First-principles data

Task: estimate the r2SCAN+D3(BJ) result for orthorhombic O₂Te (No. 26).
Answer: minimum optical phonon frequency ω_min at the Γ point (imaginary modes negative) -39.19 cm⁻¹

Q: What does r2SCAN meta-GGA give for cubic MoScV₄ (No. 216)?
A: The enthalpy of formation is 0.14 eV/atom.